Simulation summary

- Mo3Si (trimolybdenum silicide) (Pm-3n), B_i migration: r2SCAN+rVV10 on rescaled r2SCAN geometries (remark: not checked against measurements) migration barrier for diffusion in three dimensions (without zero-point energy) 0.38 eV, migration barrier for diffusion in three dimensions (with zero-point energy from r2SCAN) 0.34 eV
- TiAl (titanium aluminide) (P4/mmm), Ar_i migration: PBEsol on rescaled r2SCAN geometries (remark: not checked against measurements; run without spin, though r2SCAN would give the crystal moments; reaching this path from the most stable site may cost more) migration barrier for diffusion in three dimensions (without zero-point energy) 1.38 eV, migration barrier for diffusion in three dimensions (with zero-point energy from r2SCAN) 1.36 eV